* WPt3Zn2 [P4/mmm]: DFT (r2SCAN) formation energy -0.48 eV/atom